Crystal & Space group & Case & Method & Remark & Result \\
\hline
SnGe$_{4}$Se$_{3}$Te$_{2}$ & I4mm & (110)-plane biaxial strain: -2% & r2SCAN & doubtful: the gap is so narrow that the bands may be inverted & m$_{h}$* (harmonic average over directions) 0.077 m_e \\
RbKCu$_{2}$C$_{4}$ & P$\bar{4}$m2 & P = 6 GPa & MGGAC & - & m$_{h}$* (harmonic average over directions) 2.644 m_e \\
Rb$_{2}$Ag$_{2}$ZrSe$_{4}$ & C222 & P = 4 GPa & r2SCAN & - & m$_{h}$* (harmonic average over directions) 0.853 m_e; median photon energy hν for optical transitions 5.337 eV \\
Ba$_{5}$SnS$_{6}$ & C2/m & - & AM05 & doubtful & m$_{h}$* (harmonic average over directions) 1.660 m_e \\
Cs$_{3}$NbO$_{4}$ & Imm2 & (001) plane strained biaxially by +1.5%, remaining dimensions unchanged & PBEsol & doubtful & m$_{h}$* (harmonic average over directions) 5.769 m_e \\
Y$_{2}$O$_{2}$Te & I4/mmm & (110) plane strained biaxially by +2%, remaining dimensions unchanged & rSCAN & - & m$_{h}$* (harmonic average over directions) 0.442 m_e; E(ε) − E(0) 9.010 meV/atom; average in-plane stress (tensile positive) 3.713 GPa \\
LuBiH$_{2}$O$_{2}$S$_{2}$ & Pm & constrained to the YLuH$_{2}$O$_{2}$S$_{2}$ lattice & HSE06 & doubtful & m$_{h}$* (harmonic average over directions) 0.266 m_e \\
FeSbTe & P2$_{1}$/c & +2.25% strain applied along the [100] axis & r2SCAN & - & m$_{h}$* (harmonic average over directions) 0.693 m_e; E(ε) − E(0) 6.267 meV/atom; uniaxial stress σ (positive in tension) 4.336 GPa \\
Ba2Si3O8 & P21 & - & r²SCAN+D3(BJ)-ATM & doubtful & m$_{h}$* (harmonic average over directions) 5.212 m_e \\
InAl$_{3}$SbAs$_{3}$ & P3m1 & - & PBEsol & - & m$_{h}$* (harmonic average over directions) 0.192 m_e \\
BeO & P4$_{2}$/mnm & uniaxially strained by -3% along [100], zero transverse strain & GLLB-SC & - & m$_{h}$* (harmonic average over directions) 2.363 m_e \\
Ag$_{3}$HfCl$_{7}$ & Cm & - & r2SCAN & doubtful & m$_{h}$* (harmonic average over directions) 2.344 m_e \\
CsCrAs$_{2}$S$_{7}$ & C2 & - & r2SCAN & not the ground state & m$_{h}$* (harmonic average over directions) 3.931 m_e; maximum local spin moment 2.836 μ_B \\
CdBe$_{2}$HgTe$_{4}$ & I$\bar{4}$2m & - & PBEsol & - & m$_{h}$* (harmonic average over directions) 0.196 m_e \\
C$_{15}$H$_{26}$O$_{3}$S & P1 & P = 1.5 GPa & LDA & doubtful & m$_{h}$* (harmonic average over directions) 5.150 m_e \\
CuH & P6$_{3}$mc & (0001)-plane biaxial strain: +2.4% & TPSS & - & m$_{h}$* (harmonic average over directions) 0.480 m_e \\